Compound, Symmetry, Theory, Remark, Net moment [μB per atom]
Hg2RhTaO6, C2, DFT (r2SCAN), -, 0.00
NbCsCl3, Fd-3m, r2SCAN+rVV10, the magnetic order is undecided, 0.00